formula  system  functional  nearest-neighbour Sc–O distance, charge state +2 [Å]  Sc displacement from the ideal lattice site, charge state +2 [Å]  nearest-neighbour Sc–O distance, charge state -1 [Å]  Sc displacement from the ideal lattice site, charge state -1 [Å]
Y₃Al₅O₁₂ garnet  scandium on the yttrium site  HSE  2.17  0.28  2.30  0.01